First-principles data

hydroxylated α-Al2O3(0001), with 15.3 bridging OH per nm², band of the rock of CH3 bonded to Si (mixed with the antisymmetric Si-C stretch of CH3 bonded to Si; the 3rd highest in wavenumber of 3 such; one mode per cell) at the reacting site before the step O-SiMe3* + ZnEt2 → O-ZnEt* + SiMe3Et (earlier: SiMe3(NMe2) binds at O-H and loses NMe2 as HNMe2), 1.4 nm² cell
functional: DFT (PBEsol)
remark: not checked against measurements
infrared intensity per cell for polarization perpendicular to the surface: 0.7 km/mol